First-principles data

V_Si near the SiO2/Si0.75Ge0.25(110) interface (Si0.75Ge0.25 pseudomorphic to Si), 6.5 Å deep in Si0.75Ge0.25 from interface 2, site coordinated by 2 Ge and 2 Si; hybrid DFT (HSE06) (remark: one site in one model; one charge is only metastable; this method missed its lab check); optical (vertical) defect level for charge +1 → 0, referenced to the valence band edge of Si0.75Ge0.25: 0.14 eV; structural relaxation energy after vertical charging, q = +1 to q = 0: 0.41 eV; mass-weighted displacement ΔQ between charge states +1 and 0: 7.9 amu^½ Å